Calculated properties

Formula, Symmetry, System, Method, Lattice thermal conductivity [W/(m K)], Isotopically pure lattice thermal conductivity [W/(m K)], Lattice thermal conductivity in 100 nm grains [W/(m K)], Lattice thermal diffusivity [mm²/s], Isochoric heat capacity [MJ/(m³ K)], Heat capacity weighted anharmonic linewidth percent of frequency
monoclinic Y2TeO6, #14, at 300 K, r²SCAN, 4.3, 4.3, 3.0, 1.9, 2.25, 2.2